Task: estimate the DFT-r2SCAN result for ThCr2Si2-type As2BaRh2.
Answer: sum of the elastic compliance constants s11 and s12 at 0 K 7.17 1/TPa, 0 K compliance matrix element S13 -4.00 1/TPa and 0 K compliance matrix element S33 14.2 1/TPa